Computed values

crystal	space group	functional	remark	result
CaGa2Se4	Cccm, No. 66	DFT-r2SCAN	doubtful	hole effective mass (harmonic mean over directions) 0.613 m₀
Ir4Sb3AsSe4	R3, No. 146	N12	-	hole effective mass (harmonic mean over directions) 0.385 m₀; highest Γ-point phonon frequency of the simulation cell 243.0 1/cm; formation energy referenced to the P213 phases of IrSbSe and IrAsSe 19.63 meV per atom
ZnCdAl2I8	P1, No. 1	r²SCAN+D3(BJ)	doubtful	hole effective mass (harmonic mean over directions) 1.749 m₀
Al4BAs5	R3m, No. 160	DFT-r2SCAN	-	hole effective mass (harmonic mean over directions) 0.214 m₀
MgBe2ZnSe3S	Cm	mBEEF	-	hole effective mass (harmonic mean over directions) 0.482 m₀; formation energy referenced to the P-42m phases of MgBe2ZnSe4 and MgBe2ZnS4 8.250 meV per atom
ScInN2	I41/amd	BLYP	-	hole effective mass (harmonic mean over directions) 0.568 m₀
RaAs2O6	P-31m, No. 162	DFT-r2SCAN	-	hole effective mass (harmonic mean over directions) 2.235 m₀
K2NaLiSSe	Pmm2, No. 25	r²SCAN+D3(BJ)	doubtful	hole effective mass (harmonic mean over directions) 1.335 m₀